DFT results

With ωB97M-V/C-PCM//B3LYP-D4, we obtain for the aqueous HCl etch reaction that breaks the In-O bond of [In(OH)3-OSi(OH)3]⁻ (In-silicate model cluster) (3 additional explicit water molecules, 1 M preassociated etchant, incoming ligand binds to the metal first) (remark: this method missed its lab check; the metal has fewer neighbors than in many solids, so may react far more easily than its film; the metal may hold too few waters; ωB97M-V's barriers on metals are below measured ones; forms with a further bridge, which can be much lower, were left out) a Gibbs free energy barrier at 25 °C (largest rise from the reactants or any preceding minimum) of 37.2 kJ mol⁻¹ and a lg(k/s⁻¹) per bond from Eyring theory at 25 °C and c(preassociated etchant) = 1 mol/L of 6.3.